Crystal & Space group & Case & Functional & Remark & Result \\
\hline
Cr2Mn3Al & P4/mmm & - & WC & - & near-Fermi-level density of states (DOS, window half-width ≈ 0.4 eV) 0.872 states/eV per atom \\
Ti2TaWMo2Co2 & Pmm2 & SL with (m, n) = (2, 2) & PBEsol & - & near-Fermi-level density of states (DOS, window half-width ≈ 0.4 eV) 1.058 states/eV per atom; spin polarisation near the Fermi level 5.16 %; maximum atom-resolved spin moment 0.826 μ_B \\
rock-salt ZnTe & - & - & LDA & - & near-Fermi-level density of states (DOS, window half-width ≈ 0.4 eV) 0.447 states/eV per atom \\
ordered MnRhCoAl0.5Ga0.5 & P-4m2 & SL with (m, n) = (2, 2) & PBEsol & - & near-Fermi-level density of states (DOS, window half-width ≈ 0.4 eV) 0.619 states/eV per atom; spin polarisation near the Fermi level 68.95 %; maximum atom-resolved spin moment 3.033 μ_B; magnetocrystalline anisotropy K per atom (K > 0 for an easy axis) 0.001 meV/atom; K_MCA (> 0 for an easy axis) 0.017 MJ/m³; orbital magnetic moment of the most magnetic element 0.027 μ_B \\
CrFeIr2 & Pmm2 & - & MS2 & - & near-Fermi-level density of states (DOS, window half-width ≈ 0.4 eV) 0.889 states/eV per atom \\
Ni2Pd2Si & Cmmm & 1 + 1 superlattice & LDA & - & near-Fermi-level density of states (DOS, window half-width ≈ 0.4 eV) 0.791 states/eV per atom \\
Zr2SiGe3 & Amm2 & - & r2SCAN & - & near-Fermi-level density of states (DOS, window half-width ≈ 0.4 eV) 0.709 states/eV per atom \\
Co3Pt & Pmmn & - & MS-B86bl & - & near-Fermi-level density of states (DOS, window half-width ≈ 0.4 eV) 0.703 states/eV per atom; spin polarisation near the Fermi level -56.20 %; maximum atom-resolved spin moment 1.898 μ_B \\
LaRhBN & P4/nmm & - & HSE06 & - & near-Fermi-level density of states (DOS, window half-width ≈ 0.4 eV) 0.153 states/eV per atom \\
NbAu3Zn2 & P4/mmm & - & PBEsol & - & near-Fermi-level density of states (DOS, window half-width ≈ 0.4 eV) 0.422 states/eV per atom \\
Cr3Mo3Ge2 & R-3 & SL with (m, n) = (2, 2) & r²SCAN+rVV10 & - & near-Fermi-level density of states (DOS, window half-width ≈ 0.4 eV) 0.636 states/eV per atom \\
Ta5Ru & Cmmm & - & HSE06 & - & near-Fermi-level density of states (DOS, window half-width ≈ 0.4 eV) 0.635 states/eV per atom \\
HgGeBi2 & I-42d & - & OFR2 & - & near-Fermi-level density of states (DOS, window half-width ≈ 0.4 eV) 0.248 states/eV per atom \\
Ta3Fe2 & I4/mmm & - & PBEsol & - & near-Fermi-level density of states (DOS, window half-width ≈ 0.4 eV) 0.809 states/eV per atom; spin polarisation near the Fermi level -1.09 %; maximum atom-resolved spin moment 1.869 μ_B \\
MnFeCo2Ge2 & Pmc2_1 & SL with (m, n) = (1, 1) & LDA & - & near-Fermi-level density of states (DOS, window half-width ≈ 0.4 eV) 0.833 states/eV per atom; spin polarisation near the Fermi level -44.97 %; maximum atom-resolved spin moment 3.044 μ_B \\
RhLi2Ga & P2_1/m & - & r2SCAN & - & near-Fermi-level density of states (DOS, window half-width ≈ 0.4 eV) 0.355 states/eV per atom \\
HfTiV6 & P4mm & 1 + 1 superlattice & HISS & doubtful: it relaxed to a cell whose proportions differ from the given one's by over 8% & near-Fermi-level density of states (DOS, window half-width ≈ 0.4 eV) 0.904 states/eV per atom \\
CdTeSe2 & C2/m & - & v2-sregTM & - & near-Fermi-level density of states (DOS, window half-width ≈ 0.4 eV) 0.141 states/eV per atom \\
Zr2SnPt & Amm2 & SL with (m, n) = (1, 1) & HSE12s & - & near-Fermi-level density of states (DOS, window half-width ≈ 0.4 eV) 0.775 states/eV per atom \\
ordered Zn0.5Hg0.5AsP & R3m & SL with (m, n) = (2, 2) & WC & - & near-Fermi-level density of states (DOS, window half-width ≈ 0.4 eV) 0.281 states/eV per atom \\
CaAuZn & Pnma & - & MGGAC & - & near-Fermi-level density of states (DOS, window half-width ≈ 0.4 eV) 0.506 states/eV per atom \\
MnAsTe2 & R-3m & 1 + 1 superlattice & PBEsol & - & near-Fermi-level density of states (DOS, window half-width ≈ 0.4 eV) 0.867 states/eV per atom; spin polarisation near the Fermi level -53.24 %; maximum atom-resolved spin moment 3.837 μ_B \\
NbMoB4 & P6/mmm & SL with (m, n) = (2, 2) & PBEsol & - & near-Fermi-level density of states (DOS, window half-width ≈ 0.4 eV) 0.418 states/eV per atom \\
Lu4Sb2BiAs & R-3m & SL with (m, n) = (2, 2) & r2SCAN & - & near-Fermi-level density of states (DOS, window half-width ≈ 0.4 eV) 0.126 states/eV per atom \\
ScNi & Pm-3m & - & LDA & - & near-Fermi-level density of states (DOS, window half-width ≈ 0.4 eV) 0.700 states/eV per atom \\
YLu & P-3m1 & SL with (m, n) = (2, 2) & r2SCAN & - & near-Fermi-level density of states (DOS, window half-width ≈ 0.4 eV) 1.543 states/eV per atom \\
Zr3Cu2In & P4/mmm & - & r2SCAN & - & near-Fermi-level density of states (DOS, window half-width ≈ 0.4 eV) 0.795 states/eV per atom \\
Zr2PdAuGa2 & P-3m1 & 2 + 2 superlattice & HSE06 & - & near-Fermi-level density of states (DOS, window half-width ≈ 0.4 eV) 0.420 states/eV per atom; VRH shear modulus G 59.69 GPa; Young's modulus (Voigt–Reuss–Hill average) 155.8 GPa; isotropic Poisson ratio (VRH) 0.305; polycrystalline P-wave velocity 4.666 km/s; transverse acoustic velocity vT in polycrystalline form 2.470 km/s \\
RuCoCuAl & P4mm & - & vdW-DF-cx & - & near-Fermi-level density of states (DOS, window half-width ≈ 0.4 eV) 1.187 states/eV per atom; spin polarisation near the Fermi level -24.29 %; maximum atom-resolved spin moment 0.865 μ_B \\
MgCo2Zn3SnSi & P3m1 & 2 + 2 superlattice & AM05 & - & near-Fermi-level density of states (DOS, window half-width ≈ 0.4 eV) 0.394 states/eV per atom \\
MgTaPtAu & P4mm & SL with (m, n) = (3, 3) & TPSS & - & near-Fermi-level density of states (DOS, window half-width ≈ 0.4 eV) 0.483 states/eV per atom \\
Y2Ir2AlGa2 & Cm & - & HSE12s & - & near-Fermi-level density of states (DOS, window half-width ≈ 0.4 eV) 0.405 states/eV per atom \\